Calculated properties

Ni-for-Al substitution at the Σ5 (310)[001] symmetric tilt grain boundary in IrAl of CsCl type, most compressed Al substitutional site, solute coverage 1/0.85 nm⁻²
functional: r²SCAN
remark: not checked against measurements
E_seg vs. substitutional solute in bulk IrAl (E_seg < 0: segregation favored): 0.59 eV